Calculated properties

r²SCAN+rVV10 gives Rb2Tl3Br5 (C2/m, #12) a hole effective mass at 22° from [101] of 1.3 mₑ, a hole effective mass at 2° from [10−1] of 2.7 mₑ and a m_h* along b of 3.4 mₑ.
r²SCAN+rVV10 predicts that C15H18NOP (P21) has a m_h* along b of 3.0 mₑ and an effective hole mass along a direction 2° from the a axis of 5.8 mₑ.
r²SCAN+rVV10 predicts that C10H9N3O2S (P-1, #2) has a hole effective mass at 13° from the normal to the ac plane of 2.8 mₑ and an effective hole mass along a direction 8° from the a axis of 5.0 mₑ.
r²SCAN+U gives NiCoGaO4 (P4122) an in-plane (ab) hole effective mass of 7.1 mₑ and a hole effective mass along [001] of 2.2 mₑ.